Computed values

compound  space group  functional  bulk modulus [GPa]
Hf2TaRe3  R-3m  DFT (r2SCAN)  247
ordered Sn₀.₇₅Ge₀.₂₅  No. 9  DFT (PBEsol)  47
CaAgI₃ (calcium silver iodide)  No. 148  DFT (r2SCAN)  26
Mg₄HfN₄ (magnesium hafnium nitride)  No. 82  DFT (r2SCAN)  87
Ba1 Ga1 Mg1 Na1 S2 Se2  No. 81  DFT (r2SCAN)  39
Ba₇Ru₂O₁₂ (barium ruthenium oxide)  No. 18  DFT (r2SCAN)  72
Y₄Al₂O (yttrium aluminum oxide)  No. 139  DFT (r2SCAN)  71
V-W-Zn compound V₆W₃Zn  No. 123  DFT (r2SCAN)  195
Dy-Ni-Cd compound DyNi₄Cd  No. 216  DFT (r2SCAN)  148
As3 N1  No. 166  r²SCAN+rVV10  41
HfZr₂Ta₂O₁₁ (hafnium zirconium tantalum oxide)  No. 52  DFT (r2SCAN)  150
Mg2 N1 Sb1  No. 194  DFT (r2SCAN)  80
Al1 As3 Cd1 Si1  No. 4  DFT (r2SCAN)  70
chalcopyrite CdSiSb₂  -  DFT (r2SCAN)  51
Tl2Ni2(SO4)3  P213  r²SCAN+U  71
NbBe₂C₂ (niobium beryllium carbide)  No. 164  DFT (PBEsol)  255
Na1 Nb1 O5 Si1  No. 33  DFT (r2SCAN)  50
monoclinic Sr₂ScSbO₆  -  DFT (r2SCAN)  159
ZnBe₄O₅ (zinc beryllium oxide)  No. 4  DFT (r2SCAN)  206
Mg₂SnN (magnesium tin nitride)  No. 57  DFT (r2SCAN)  68
Ta₂VWSe₆ (tantalum vanadium tungsten selenide)  No. 182  DFT (r2SCAN)  76
NbTeI3  P2/c  r²SCAN+rVV10  17
Ti4As3  I-43d  DFT (PBEsol)  146
C1 Si2 W2 Y1  No. 123  DFT (r2SCAN)  199